r²SCAN+rVV10 on r²SCAN geometries gives (001) cleavage with Hf replacing Mo atoms at the fracture plane in MoSi2 (molybdenum disilicide) (I4/mmm) (C11b-type structure, Hf coverage 2.44 nm⁻² (1 per 4 in-plane primitive cells), neutral supercell, cut across a 1.33 Å interplanar gap, both faces Si-terminated) (remark: not checked against measurements) a change in relaxed cleavage energy per hafnium atom (energy of segregation from the crystal to the cleaved surface, negative means embrittlement) of -1.52 eV, a relative change in relaxed work of separation with respect to the pure crystal of -10.9 % and a Griffith work of fracture after relaxation (both fracture surfaces together) of 4.88 J m-2.